DFT results

C4H4N6S2 in #15 was studied in HLE16 (remark: doubtful), where its electron effective mass m* equals 7.26 m_e. In experiments on MoS2 (P63/mmc), the electron mass is 0.85 m_e (approximate, electron-doped surface layer, density of order 1e13 cm-2, ARPES). 3R-MoS2 in R3m (+6.75% shear strain between [11-20] and [0001]) was studied in rev-vdW-DF2 (remark: doubtful), where its electron effective mass m* equals 0.64 m_e.